DFT results

LAK gives KScHf2O6 in Pmm2 (on the lattice of KScTi2O6) a conduction-band effective mass of 0.91 mₑ.
GGA-PBE gives yttrium tantalate in P-4m2, No. 115 (remark: doubtful) a conduction-band effective mass of 0.69 mₑ.
mBJ predicts that ordered Ge0.5Si0.5O2 in P21, No. 4 (ε_[001] = +1.6%, uniaxial) has a conduction-band effective mass of 0.74 mₑ.
PBE+D3(BJ) predicts that PtS4Ti in P2/m, No. 10 (remark: doubtful: the gap is so narrow that the bands may be inverted) has a conduction-band effective mass of 0.38 mₑ.
AM05 gives ordered ZnS0.5Se0.5 in P3m1, No. 156 (+3% equibiaxial strain in (0001)) a conduction-band effective mass of 0.13 mₑ.
r2SCAN+rVV10 gives MoO8TaV in P1, No. 1 (P1 configuration, 100% heteroatomic pairs) a conduction-band effective mass of 0.76 mₑ.
GGA-PBE predicts that O6Sr2TiZr in Amm2, No. 38 (Amm2 symmetry before relaxation) (remark: doubtful) has a conduction-band effective mass of 0.79 mₑ.
r²SCAN gives As2B5Sb3 in Imm2, No. 44 a conduction-band effective mass of 0.29 mₑ.
LDA gives Ge4Si7Sn in Cm, No. 8 (uniaxial [010] strain of +2.25%, laterally clamped) a conduction-band effective mass of 0.29 mₑ.
GGA-PBEsol gives Ge2NOP in Cc, No. 9 (+1.2% equibiaxial strain in (001)) a conduction-band effective mass of 0.27 mₑ.
r2SCAN+D3(BJ) gives AsCl6K2Na in Fm-3m, No. 225 (P = 4 GPa) a conduction-band effective mass of 0.52 mₑ.
GGA-PBE gives ordered Sc0.8Ga0.2N in R-3m, No. 166 a conduction-band effective mass of 0.31 mₑ.
WC gives RbLiMgF4 in P4/mmm (at 2 GPa) a conduction-band effective mass of 0.57 mₑ.
vdW-DF-C09 predicts that MnS3Sb in R-3, No. 148 (-0.8% equibiaxial strain in (0001)) (remark: doubtful: the gap is so narrow that the bands may be inverted) has a conduction-band effective mass of 0.80 mₑ.
optB88-vdW predicts that AlAsGaP in Pm, No. 6 (ε_[010] = -4.5%, uniaxial) has a conduction-band effective mass of 0.31 mₑ.
RPBE gives disodium tellurite in Pma2, No. 28 (uniaxial [100] strain of +1.5%, laterally clamped) a conduction-band effective mass of 1.00 mₑ.